DFT results

La₂Au₄Zn₃Ge in P4̄m2; r²SCAN; single-crystal elastic constant C11: 133 GPa; single-crystal elastic constant C12: 62.2 GPa; single-crystal elastic constant C13: 92.7 GPa; single-crystal elastic constant C33: 118 GPa; single-crystal elastic constant C44: 24.3 GPa; single-crystal elastic constant C66: 13.9 GPa
C₁₀H₁₀ClN₃O₂S in P1̄; r2SCAN+rVV10; E_above_hull: 357 meV/atom; cohesion energy: 4.72 eV/atom; density ρ: 1.63 g/cm³